HSE06-D3(BJ)//r2SCAN+rVV10 gives (cyclopentadienyl)tris(dimethylamido)hafnium adsorbed on silicon (100)-(2×1) surface in which every dimer carries one OH group and one hydrogen atom (OH always on the same side of the row) (supercell area of 1.18 nm²) (remark: not checked against measurements) a molecular adsorption energy (negative if bound) of -1.05 eV.

rev-vdW-DF2//r2SCAN+rVV10 gives H2 adsorbed on a full inhibitor layer of pyrrole (bound by pyrrole → C4H4N* + ½ H2; 3.9 per nm²) on bare TiN(100) (1.78 nm² cell) (remark: r2SCAN+rVV10 missed its lab check on layers' densities and losses; includes a rearrangement of the surface) a molecular adsorption energy (negative if bound) of -0.10 eV.

optB88-vdW//r2SCAN+rVV10 predicts that bis(acetylacetonato)dioxomolybdenum adsorbed on a full inhibitor layer of acetic acid (bound by AcOH → C2H3O2* + ½ H2; 7.4 per nm²), less one molecule per cell, on clean (110) facet of W (supercell area of 1.48 nm²) (remark: not checked against measurements) has a molecular adsorption energy (negative if bound) of -0.94 eV.

ωB97M-V//r2SCAN+rVV10 gives HfCl4 adsorbed on a full inhibitor layer of octylphosphonic acid (bound by OctPO3H2 + NH2* → PC8H18O3* + NH3; 4.3 per nm²) on amorphous Si3N4 with surface densities of 4.3 NH2 and 4.3 NH per nm² (supercell area of 1.16 nm²) (remark: not checked against measurements; one patch of a glass that a learned potential made; the slab has a lower form) a molecular adsorption energy (negative if bound) of -0.55 eV.

r2SCAN+rVV10 predicts that tris(tert-butoxy)(hydroxy)silane adsorbed on a full inhibitor layer of aniline (bound by aniline → C6H6N* + ½ H2; 1.9 per nm²), less one molecule per cell, on clean (0001) facet of Ru (supercell area of 1.57 nm²) (remark: not checked against measurements) has a molecular adsorption energy (negative if bound) of -1.89 eV.

ωB97M-V//r2SCAN+rVV10 gives (1-ethyl-1,4-cyclohexadiene)(ethylbenzene)ruthenium adsorbed on bare amorphous Al2O3 (1.11 nm² cell) (remark: not checked against measurements; crowded by its periodic images; includes a rearrangement of the surface; one patch of a glass that a learned potential made) a molecular adsorption energy (negative if bound) of -2.10 eV.

optB88-vdW//r2SCAN+rVV10 gives trimethoxy(propyl)silane adsorbed on bare cubic TaN(100), distorted (1.54 nm² cell) (remark: not checked against measurements; a structure isn't fully relaxed; its electronic state is in doubt; the ideal slab's distortion is peculiar to this cell) a molecular adsorption energy (negative if bound) of -3.03 eV.

rev-vdW-DF2//r2SCAN+rVV10 gives dicarbonyl(methylcyclopentadienyl)(nitrosyl)molybdenum adsorbed on a full inhibitor layer of aniline (bound by aniline → C6H6N* + ½ H2; 2.6 per nm²), less one molecule per cell, on clean (110) facet of Mo (supercell area of 1.54 nm²) (remark: not checked against measurements; the adsorbed molecule has taken so much charge that it has all but reacted) a molecular adsorption energy (negative if bound) of -5.66 eV.